Computed values

When GaS (P63/mmc) is measured, the formation enthalpy is -209.2 kJ/mol (298.15 K). We ran PBE+D3(BJ) on gallium(II) sulfide (space group R3m) and found that its E_form is -0.7 eV per atom.
We ran PET-MAD-S 1.6 (machine-learned potential) on GaP2N3 (space group Cmcm) (remark: doubtful: it includes the strain energy of another functional's geometry) and found that its E_form is 0.3 eV per atom.
When tungsten triselenide (space group P4/ncc) is calculated with rev-vdW-DF2, the E_form is 0.0 eV per atom.
When La4CuGaO8 (space group C2/m) is calculated with SevenNet-0+D3(BJ) (machine-learned potential), the E_form is -2.8 eV per atom.